Calculated properties

Task: estimate the PBEsol result for Sc$_6$P$_3$Sb$_2$Bi in #12.
Answer: atomic volume 21.3 Å^3/atom

Q: What does PET-OMat-S (machine-learned potential) give for Ni$_2$SeTe$_2$ in #2?
A: The bulk modulus K is 54 GPa.